First-principles data

According to DFT-LDA, a neutral P-on-Co antisite in RhCoP (P4/nmm) (24-atom cell) has a density of states within about 0.4 eV of the Fermi level of 0.559 states/eV per atom.

At the HSE06+D3(BJ) level, a neutral Cl vacancy (3-fold site) in NaAgCl6 (P-1) (32-atom cell, from the pure elements) (remark: doubtful: it includes the strain energy of another functional's geometry) shows a formation energy of 0.8 eV.

According to r2SCAN+D3(BJ), Te-site Sb (Sb_Te) (site 2 of 2) in Pt2S2SeTe (No. 156) (1 out of 6) has a lattice constant a of 3.714 Å, a lattice constant c of 20.78 Å, a mean distance from the doped site to its 3 nearest neighbours of 2.603 Å and a change in volume per atom of -0.722 %.

According to r2SCAN meta-GGA, the (11-20) surface of La3Bi2S (No. 164) (4.5-Å-thick slab) has a mean distance to the nearest neighbour of 2.964 Å, a distance between the film's outermost nuclei of 2.870 Å and a shortest distance between two atoms of 2.766 Å.

At the DFT (PBEsol) level, Re substituting for Mg (4-fold site) in Mg2SiO4 (Cmc21) (1 in 12) shows a net spin moment of the cell of 3 μB and a largest spin moment on one atom of 1.562 μB.

According to DFT (PBEsol), the (101) surface of AgAlSe2 (No. 84) (17.2-Å-thick slab) has a surface energy of 0.4 J/m2.

At the MS-B86bl level, Co substituting for Ni in U2Ni2Sn (P4/mbm) (12.5% Co) shows a density of states within about 0.4 eV of the Fermi level of 1.778 states/eV per atom, a spin polarisation near the Fermi level of 30.39 %, a net spin moment of the cell of 5.856 μB and a largest spin moment on one atom of 0.729 μB.

According to DFT (PBEsol), the (010) surface of Y3Sc7 (No. 12) (9.4-Å-thick slab) has a work function of 2.9 eV.

At the HSE06 hybrid DFT level, a neutral Hg vacancy (V_Hg) in BeCdHgTe3 (No. 8) (36-atom supercell, referenced to the pure elements) (remark: doubtful: it includes the strain energy of another functional's geometry) shows a formation energy of 2.5 eV.

At the HSE06 hybrid DFT level, Al-site Au (Au_Al) (next to 8 Al and 4 Ti) in r-TiAl2 (1 out of 16) shows a density of states within about 0.4 eV of the Fermi level of 0.327 states/eV per atom.

According to PET-OMat-S (machine-learned potential), Ti-site W (W_Ti) (next to 1 Pd and 13 Ti) in Ti4Pd (No. 139) (1 out of 20) has a substitution energy of -0.1 eV.

According to r2SCAN meta-GGA, the (11-20) surface of Sc2SnN (No. 166) (4.9-Å-thick slab) has a work function of 3.0 eV.

According to v2-sregTM, a neutral native Ir interstitial (Ir_i) in Ir2HgO6 (No. 162) (27-atom supercell) has a density of states within about 0.4 eV of the Fermi level of 0.596 states/eV per atom, a spin polarisation near the Fermi level of 0.44 %, a net spin moment of the cell of 1.683 μB and a largest spin moment on one atom of 0.174 μB.

At the r2SCAN meta-GGA level, a neutral native Ge interstitial (Ge_i) in Ca3PdGe3 (No. 63) (28-atom supercell) shows a density of states within about 0.4 eV of the Fermi level of 0.333 states/eV per atom.

At the HSE06 hybrid DFT level, the (110) surface of Ba2MgBi2 (No. 36) (14.4-Å-thick slab) shows a calculated band gap of 1.0 eV.

At the PET-OMat-S (machine-learned potential) level, Rh3In2S2 shandite shows an elastic constant C44 of 48.25 GPa, a Poisson's ratio (Hill average) of 0.265, a longitudinal speed of sound in a polycrystal of 4.784 km/s, a transverse speed of sound in a polycrystal of 2.706 km/s and an elastic Debye temperature of 340.9 K.